HSE06 (partly with r²SCAN force constants) + T-matrix and Boltzmann transport predicts that a chlorine atom occupying an arsenic lattice site (Cl_As) in c-boron arsenide (defect charge +2, concentration 1e20 cm⁻³, carrier-phonon scattering not included) (remark: the same calculation in r2SCAN missed its lab check on dopants that give free carriers; from a small supercell, whose images affect the defect strongly; rough, as an atom is too loosely held to be harmonic) has a mean phonon-defect scattering rate (1.5 THz) of 11 ns⁻¹, a mean phonon-defect scattering rate (2 THz) of 190 ns⁻¹, a mean phonon-defect scattering rate (3 THz) of 130 ns⁻¹, a mean phonon-defect scattering rate (4 THz) of 71 ns⁻¹, a mean phonon-defect scattering rate (6 THz) of 58 ns⁻¹ and a mean phonon-defect scattering rate (8 THz) of 71 ns⁻¹.
RPBE on r²SCAN+rVV10 geometries gives a short-circuited Rh(111)/Hf0.5Zr0.5O2(111)/Rh(111) capacitor with the film in the ferroelectric Pca2_1 phase (6 cation planes thick, ordered alloy, fcc Rh strained to fit the film, abrupt single-domain model, polarization counted from cubic fluorite, with 1/2 F added for each outermost cation at its top interface) (remark: not checked against measurements; rough, as the potential in the film isn't linear) a difference between the polarities in the two interfaces' mean electron barrier (polarized up minus down) of 0.20 eV.
TASK on r²SCAN geometries predicts that the P63mc phase of ZnO incorporating 1.2×10²¹ Ce atoms per cm³ in place of 2.78% of its Zn atoms (neutral dopants repeated periodically, r2SCAN lattice constants of the undoped host, site symmetry m (C_s), SOC neglected) (remark: not checked against measurements; another form is close in energy, and other methods may prefer it) has a mean energy of the minority-spin Ce f level in the conduction band (above the valence band edge) of 4.90 eV, a bottom of the minority-spin Ce f level in the conduction band (above the valence band edge) of 4.34 eV, a top of the minority-spin Ce f level in the conduction band (above the valence band edge) of 5.80 eV, a filling of the minority-spin Ce f level in the conduction band of 0.0 % and a share on Ce of the minority-spin Ce f level in the conduction band of 85 %.
r²SCAN on HSE06 geometries gives a fluorine atom occupying an oxygen lattice site complexed with an oxygen-site vacancy (F_O–V_O) in hafnium silicate (I4_1/amd) (charge -2, spin 1/2, about Cs symmetry, nucleus: O with 1 Si at 1.75 Å and 2 Hf at 2.08 to 2.20 Å, 3.91 Å from the atom with the most spin, mean of 2 alike) (remark: the sign means little, as η is near 1) a quadrupole coupling eQVzz/h of ¹⁷O of -2.93 MHz.
r²SCAN+rVV10//rev-vdW-DF2 predicts that the reaction Ni(tmeda)Cl2* → Ni(CH3N(CH2)CH2CH2N(CH3)CH3)Cl2* + H* on Al/Ni-terminated NiAl(110) precovered with 21.9 Ni per nm² (1.64 nm² cell, tmeda: tetramethylethylenediamine) (remark: the same calculation in rev-vdW-DF2 missed its lab check on clean surfaces' barriers; may include the slab's own magnetism; the program warned about an electronic state; an adsorbed state may be short-lived; may be bound too weakly, as this method favours another spin) has an activation barrier from the adsorbed reactant of 0.85 eV.
PBEsol ΔSCF on r²SCAN+rVV10 geometries predicts that a C atom (in C4O4W; bonded to O and W; one of 4 alike) of the adsorbed product of the step W(CO)5* → W(CO)4* + CO* (earlier: W(CO)6 dissociates at its bond to CO) on adsorbate-free Pt(111) (coverage = 0.94/nm2) (remark: its lab check passed, but had no case like this; the program warned about the relaxation's electronic state; the product may have lower forms) has a core-level C 1s binding energy (from the Fermi level, calibrated to one measured line) of 285.38 eV.
ωB97M-V/C-PCM//B3LYP-D4 gives the aqueous reaction C2H8O2Si2 (SMILES C[Si]1(C)O[SiH2]O1) + H3PO4 → Si(CH3)2(OSiH2OH)(OP(O)(OH)2) (pure water as a continuum only, non-dissociated solutes at 1 mol/L) (remark: checked against only a few measurements) a Gibbs energy of reaction at 25 °C of -90.7 kJ/mol.
DFT-PBEsol predicts that the band of the N-C stretch of CH3 bonded to N (mixed with the N-C stretch of CH2 bonded to C and N; the higher in wavenumber of 2 such; one mode per cell) at the reacting site before the step (O)2Hf(NEtMe)2* + H2O → (O)2Hf(NEtMe)(OH)* + HNEtMe (earlier: Hf(NEtMe)4 binds at O-H and loses NEtMe as HNEtMe, then the grafted group loses NEtMe as HNEtMe to another O-H) on a-SiO2 (4.1 OH/nm²) (supercell cross-section 1.5 nm²) (remark: not checked against measurements; one small patch, and a learned potential made the glass) has an infrared intensity (per cell, field normal to the surface) of 16 km/mol.
DD-PBE0 + transition-state theory with r²SCAN prefactors predicts that interstitial H in amorphous In-Ga-Zn oxide (In:Ga:Zn = 2:1:1) (171-atom sample no. 3) (remark: a learned potential made the glass; the activation energy is too high, to judge by measurements) has an activation energy of the defect's diffusivity (charge +1, 100 to 400 °C) of 1.30 eV and a log10 of the diffusivity's Arrhenius prefactor in cm²/s (charge +1, 100 to 400 °C) of -0.5.
r²SCAN on r²SCAN+rVV10 geometries gives a surface O atom (bonded to Ga, and to Mo of the adsorbate; 1.7 Å below the adsorbate-free surface's top heavy atom) beside intact adsorbed MoF6 on hydroxylated β-Ga2O3(010), with 5.8 terminal OH and 5.8 bridging OH per nm² (coverage 0.73 per nm²) (remark: at best metastable, as a reacted form is lower; a bond of the surface opens; less sure, as electrons probably drifted into a level that the hole pulls down) a Bader charge of O (with the core hole, counting its charge) of -0.69 e.
r²SCAN+rVV10//rev-vdW-DF2 predicts that the conversion of surface-bound H2O to surface-bound OH and one H adatom on Mo(110) with acac preadsorbed at an areal density of 2.3 nm⁻² (1.75 nm² cell, acac: acetylacetonate) (remark: the same calculation in rev-vdW-DF2 missed its lab check on clean surfaces' barriers; the layer has a lower arrangement that the search missed; the barrier may be too high, as the path starts above the reactants' lowest state) has an activation barrier from the adsorbed reactant of 0.62 eV.
DFT-HSE06 predicts that phosphorus on the indium site (P_In) in ZB indium phosphide (charge +1, spin 1/2, about C3v symmetry, nucleus: P with 1 P at 2.28 Å and 3 In at 2.62 to 2.66 Å, 3.98 Å from the atom with the most spin, mean of 3 alike) (remark: its structure isn't quite that of the measured centre) has a net spin on the atom (in its Voronoi cell) of 0.070 electrons, a net s spin on the atom (in its PAW sphere) of 0.004 electrons, a net p spin on the atom (in its PAW sphere) of 0.028 electrons and a net d spin on the atom (in its PAW sphere) of 0.002 electrons.
r²SCAN+rVV10 predicts that an O atom (bonded to C and Ti, and to Ir of the surface; one of 3 alike) of intact adsorbed Ti(OMe)4 on Ir(111), with a quarter layer of O in fcc hollows (2×2) (coverage 0.98 per nm²) (remark: a bond of the surface opens) has a bond length O-C of 1.42 Å, a bond length O-Ti of 2.05 Å, a bond length O-Ir (to the surface) of 2.10 Å and a height above the adsorbate-free surface's top heavy atom of 0.9 Å.
DFT-r2SCAN gives B_i diffusion in tantalum hemicarbide (P-3m1) (highest-lying saddle configuration for diffusion in 3D, boron neighboured by 6 Ta and 1 C, host carbon dislodged from lattice sites) a Bader charge of B of -1.82 e and a Bader volume of B of 11.8 Å³.
harmonic transition-state theory on optB88-vdW//rev-vdW-DF2 predicts that the reaction Hf(NH2)Cp2Cl2* → HfCp2Cl2* + NH2* on Hf/N-terminated HfN(100) (remark: the same calculation in rev-vdW-DF2 missed its lab check on barriers) has a log10 of the backward rate constant in s⁻¹ (300 °C, per site at unit coverages) of 8.0.
HSE06 ΔSCF on r²SCAN+rVV10 geometries gives a surface O atom (bonded to 3 Hf, and to Zr of the adsorbate; 0.6 Å below the adsorbate-free surface's top heavy atom) beside the adsorbed product of the step ZrCp(NMe2)3 → Zr(C5H5)(NMe2)2* + NMe2* on clean (-111)-oriented monoclinic HfO2 surface (coverage = 0.76/nm2) (remark: its lab check passed, but had no case like this; the product may have lower forms) a core-level O 1s binding energy (from the vacuum level of the adsorbate-free surface, calibrated to one measured line) of 535.41 eV and a core-level O 1s binding-energy shift (relative to the substrate's own line) of -0.07 eV.
TASK gives interstitial hydrogen near the Al2O3/Si(001) heterointerface (1.0 Å on the a-Al2O3 side of interface 2, the lower (001) face of Si, +1 state bonded to 1 O, -1 state bonded to 1 Si) (remark: one site in one model; one charge is only metastable; its rebonding leaves an atom further out short of a bond; its depth differs with its charge; the same calculation in HSE06 missed its lab check) a transition level above valence band of Si (0/-1) of -0.28 eV.
RPBE//rev-vdW-DF2 gives CH3 adsorbed on Al-terminated RuAl(100) precovered with 1.9 dmbd per nm² (1.61 nm² cell, dmbd: 2,3-dimethylbutadiene) (remark: the same calculation in rev-vdW-DF2 missed its lab check on clean surfaces; the clean surface's cell may differ in width) a change in adsorption energy from the clean surface (positive if weaker) of 0.09 eV.
PBEsol on HSE06 geometries predicts that a vanadium atom occupying an indium lattice site in cubic indium oxide (charge +1, spin 1/2, on the In site with 6 O at a mean 2.19 Å, about C2 symmetry, nucleus: In with 6 O at 2.15 to 2.35 Å, 3.37 Å from the atom with the most spin, mean of 2 alike) has a quadrupole coupling eQVzz/h of ¹¹⁵In of 206 MHz and a net spin on the atom (in its Voronoi cell) of 0.003 electrons.
r²SCAN+rVV10 on rescaled r²SCAN geometries predicts that C trapped at a vacancy in Re (P63/mmc) (C next to 5 Re) (remark: not checked against measurements) has a binding energy of interstitial C to the vacancy (positive if they attract, without zero-point energy) of 0.56 eV and a binding energy of interstitial C to the vacancy (positive if they attract, with zero-point energy from r2SCAN) of 0.58 eV.
DFT-HSE06 predicts that the aluminum self-interstitial (Al_i) in w-aluminum nitride (total spin moment of 0 μB in the +3 charge state and 1 μB in the +2 charge state, with a metastable structure in the +2 charge state) (remark: one charge is never the lowest (negative U); one vibration describes it poorly; such barriers missed their lab check, and real ones can be far lower) has a classical capture barrier from the configuration-coordinate curves (hole capture at charge +2) of 2.36 eV.
DFT-PBEsol predicts that the band of the Si-O stretch of O bonded to Si and three W (mixed with the symmetric W-O stretch of O bonded to Si and three W; one mode per cell) at the reacting site after the step SiMe3(NMe2) → SiMe3* + NMe2* on W(110) covered by half a monolayer of O in 3-fold hollow sites with (2×1) periodicity (supercell cross-section 1.1 nm²) (remark: not checked against measurements; the product may have lower forms) has an infrared intensity (per cell, field normal to the surface) of 76 km/mol.
PBE0-D3(BJ)//ωB97X-D3(BJ) predicts that the formation of GeH2ClSiHCl2 from SiHCl3 and GeH2 via gas-phase insertion has a reaction enthalpy at 298 K of -159.4 kJ/mol.
RPBE//rev-vdW-DF2 gives the splitting of surface-bound HI into hydrogen and iodine adatoms on the (111) face of rhodium precovered with 7.0 chlorine atoms per square nanometer (cell cross-section 1.01 nm^2) (remark: any barrier to entering the layer is left out) an energy of the transition state relative to the gas-phase reactant of 0.76 eV.